LAK predicts that substitutional Sb on the Se site in rock-salt magnesium selenide (Fm-3m, #225) (1/16 substitution) (remark: doubtful: it includes the strain energy of another functional's geometry) has a substitution energy of 4.02 eV.

PET-OMat-S (machine-learned potential) predicts that substitutional Si on the Al site (site 1 of 2) in ScGaAl2N4 (P3m1, #156) (1/8 substitution) has a substitution energy of 1.04 eV.

DFT (LDA) predicts that Au substituting for Co (site 4 of 4) in Co8GeSi7 (R3) (1 in 16) (remark: doubtful: it includes the strain energy of another functional's geometry) has a substitution energy of 2.82 eV.

r2SCAN+D3(BJ) predicts that substitutional Mg on the Li site in tetragonal γ-lithium aluminum oxide (1/8 substitution) (remark: doubtful: it includes the strain energy of another functional's geometry) has a substitution energy of 2.33 eV.

DFT-PBE predicts that substitutional Mo on the W site in IrWO5 (Amm2, #38) (1/4 substitution) has a substitution energy of 0.63 eV.

DFT (LDA) gives substitutional P on the S site in ZrSSe (C2/m, #12) (1/12 substitution) a substitution energy of 2.50 eV.

PET-OMAD-S (machine-learned potential) gives substitutional Zr on the Ti site in HfTiGa2As2 (C2, #5) (1/6 substitution) a substitution energy of -0.50 eV.

r2SCAN+D3(BJ)-ATM predicts that Sb substituting for Si (site 1 of 2) in 4H-SiC (P63mc) (1 in 16) has a substitution energy of 5.18 eV.